Calculations on the splitting of the Zr–N bond of Zr(OH)₃-NHZr(OH)₃ (a molecular model of the oxidised surface of zirconium nitride) on reaction with HCl in water (1 M pre-complexed etchant, +3 explicit H2O, new metal-ligand bond forms first) with ωB97M-V/SMD//B3LYP-D4 (remark: this method missed its lab check; the metal has fewer neighbors than in many solids, so may react far more easily than its film; the metal may hold too few waters; ωB97M-V's barriers on metals are below measured ones; forms with a further bridge, which can be much lower, were left out) yield a gas-phase electronic component of the free-energy barrier at 25 °C of 69.0 kJ mol⁻¹, an implicit solvation contribution to the free energy barrier at 25 °C of -12.7 kJ mol⁻¹, a ΔZPE term of the free-energy barrier ΔG‡ at 25 °C of -6.7 kJ mol⁻¹, a ΔH‡_thermal (25 °C, excl. ZPE) of -0.4 kJ mol⁻¹ and an activation entropy term −TΔS‡ at 25 °C of -1.3 kJ mol⁻¹.

Calculations on the pre-reactive complex for the protonolysis reaction RhF₆ + CH₃SH → Rh(CH₃S)F₅ + HF in the gas phase (spin quartet) with r2SCAN-D4//ωB97X-D3(BJ) (remark: not checked against measurements) yield a ΔH(298 K) relative to separated reactants of -123.8 kJ mol⁻¹.

With r2SCAN meta-GGA, we obtain for missing O atom near the interface of a GeO₂ film on Ge(001) (within a-GeO₂, 0.4 Å beyond interface 1, first shell of 2 Ge) (remark: one site in one model; one charge is only metastable; the same calculation in HSE06 missed its lab check) a +1/0 CTL with respect to the VBM of Ge of -0.63 eV, a 0/-1 CTL with respect to the VBM of Ge of 0.64 eV, a 0/-2 CTL with respect to the VBM of Ge of 0.50 eV and a -1/-2 CTL with respect to the VBM of Ge of 0.36 eV.

With optB88-vdW//rev-vdW-DF2, we obtain for Ni(iPr-amd)2 adsorbed on Ni/Si-terminated NiSi(111) precovered with 3.9 I per nm² (1.54 nm² cell, iPr-amd: N,N'-diisopropylacetamidinate) (remark: the same calculation in rev-vdW-DF2 missed its lab check on clean surfaces; the clean surface was searched harder than the layer; it binds differently on the clean surface) a change in adsorbate binding energy from the clean surface (positive = weakened, negative = strengthened) of 2.00 eV.

With HISS, we obtain for interstitial oxygen near the 4H-SiC(112̄0)/SiO₂ interface (depth 0.0 Å in amorphous SiO₂ measured from interface 1, bonds to 3 Si in the +2 charge state and to 2 Si in the -2 state, Fermi energy at the VBM of 4H-SiC, referenced to molecular O₂) (remark: one site in one model; not checked against measurements) a ΔEf, charge state 0 of -1.18 eV.

Calculations on an O atom (bonded to 3 Ga; 3.51 Å from the defect) at an O vacancy holding one H (charge -1; as H on metal; the missing O was bonded to 3 Ga; nearest metals Ga at 1.4 Å, Ga at 1.5 Å, Ga at 2.6 Å, Ga at 2.8 Å and Ga at 3.4 Å) in amorphous Ga₂O₃ with r2SCAN meta-GGA (remark: such values missed their lab check; a learned potential made the glass; the structure isn't a minimum in HSE06; metals trap two of the electrons) yield a NQCC C_Q for ¹⁷O of 5.83 MHz and an EFG tensor asymmetry of 0.42.

With r2SCAN meta-GGA, we obtain for a Mg_Hf-Ta_Hf pair in m-HfO₂ (charge -1, atom: Mg with 7 O at 2.04 to 2.47 Å, part of the defect) a ground-state partial charge on magnesium from Bader analysis of 1.71 e.

Calculations on the reaction Al(dmap)I* → AlI* + dmap* on Al/Cu-terminated η2-CuAl(001) (axes b < c < a) (dmap: 1-dimethylamino-2-propoxide) with harmonic transition-state theory on rev-vdW-DF2 (remark: this method missed its lab check on barriers; DFT didn't follow the whole path) yield a log₁₀ of the forward rate constant kf (s⁻¹) at 200 °C of 1.3, a log₁₀ of the forward rate constant kf (s⁻¹) at 300 °C of 3.3, a log₁₀ of the forward rate constant kf (s⁻¹) at 400 °C of 4.7 and a base-10 logarithm of the per-site reverse rate constant in s⁻¹ at 300 °C and unit coverages of 6.9.

With ωB97X-D3(BJ), we obtain for the pre-reactive complex for the protonolysis reaction TaBr₅ + CH₃SH → Ta(CH₃S)Br₄ + HBr in the gas phase (singlet spin state) a tantalum–bromine distance for the bond that the reaction cleaves of 2.48 Å, a tantalum-bromine bond order from Mayer analysis for the bond that the reaction breaks of 1.10, a hydrogen–sulfur distance for the bond that the reaction cleaves of 1.34 Å, a hydrogen-sulfur bond order from Mayer analysis for the bond that the reaction breaks of 0.94, a Ta–S separation for the bond created by the reaction of 2.69 Å and a MBO(Ta–S) for the bond formed during the reaction of 0.53.

With DFT (PBEsol), we obtain for polar orthorhombic (Pca21) ZrO₂ with Si on 3.12% of the cation sites and Ce on 3.12% of the cation sites (zero stress, single Zr₃₀SiCeO₆₄ SQS, homogeneous polarization switching via Pbcm, O ions crossing the cation planes) (remark: not checked against measurements) a polarization switching barrier of 143.8 meV per formula unit, an energy of the polarization-reversed state with respect to the starting state, for a fixed dopant arrangement of 1.5 meV per formula unit and a spontaneous polarization Ps (half the switched charge along c) of 73.0 μC/cm².

With LAK + Landauer transport, we obtain for the (314̄1) twin boundary of TaN with the WC structure (remark: the same calculation in r2SCAN missed its lab check on pure metals' clean boundaries; sensitive to the cell, as the crystal has few channels) a RA of 47.6 fΩ m², a ⟨R⟩, average electron reflection probability of 57.4 % and a conductance per area from the Landauer formula of 0.01207 ×10¹⁵ S/m².

With PW6B95-D3(BJ)//ωB97X-D3(BJ), we obtain for the gas-phase abstraction Si(CH3)3(N(CH3)2) + CF3 → Si(CH3)3(N(CH2)(CH3)) + CHF3 a 298 K reaction enthalpy of -64.0 kJ mol⁻¹.

With r2SCAN+rVV10, we obtain for the etch step F2(g) → F (on a further Si) + F (on the site's own Sn and its neighbour Si), with the surface's Sn-Si parted (the first reaction of F2 near the Sn-Si back bond of (*Si)2(*SiF)SnF; Sn in place of the reacting Si atom) on Si(100)-(2×1):F with one F per dimer atom (A_cell = 1.18 nm²) (remark: its k-points omit Γ, so the gap may be too wide) a HOMO level of the slab before the etch step (E_vac = 0) of -6.86 eV and a lowest unoccupied level of the slab relative to the vacuum level before reaction of -5.47 eV.

With r2SCAN on HSE06 geometries, we obtain for Mg on Hf's site next to Ta on Hf's site in HfZrO4 [Pc] (polar orthorhombic phase, Hf and Zr in alternate (001) planes, charge 0, spin 1/2, about C1 symmetry, nucleus: O with 2 Hf at 2.02 to 2.21 Å and 1 Zr at 2.17 Å, 2.62 Å from the atom with the most spin) a CQ(¹⁷O) of 1.79 MHz and a spin-up minus spin-down electron count in the atom's Voronoi cell of 0.082 electrons.

Calculations on an isolated ZnO(0001) slab of 6 cation planes built from the P6_3mc wurtzite phase ((2×2) cell, NH₂⁻(ads) on the (+) face, H⁺(ads) on the (−) face, 3 of each per 36 Å²) with r2SCAN+rVV10 (remark: not checked against measurements; the relaxation didn't fully converge) yield an average bond length of NH₂ coordinated to 2 cations on the positively polarized surface of 2.08 Å, an average Bader charge of NH₂ coordinated to 2 cations on the positively polarized surface of -0.53 e, an average M–O_4c bond length on the positive polar face of 2.02 Å and an average Bader charge of O_4c on the P+ surface of -1.23 e.

With PBEsol ΔSCF on r2SCAN+rVV10 geometries, we obtain for an F atom (in C4HF6; bonded to C; F-C 1.34 Å; one of 4 alike) of reacted hexafluorobutadiene (turned into C4HF6 (with H from the slab, on Ru)) on H/Ru(0001) (1 ML, fcc hollow) (coverage 0.99 × 10¹⁴ cm⁻²) (remark: not checked against measurements; other products may be lower) a core-level F 1s binding-energy shift (relative to F bonded to C in gaseous C4F6, a weighted mean over 6 such atoms, after adding the adsorbate-free surface's work function) of -2.21 eV.